DFT results

We ran r2SCAN meta-GGA on a (011)-oriented surface of Magnéli phase V8O15 and found that its surface energy is 1.08 J/m2. When the (110) surface of CuAlBPN4 in I-4 is calculated with r2SCAN+rVV10 (remark: may be polar), the surface energy is 2.49 J/m2.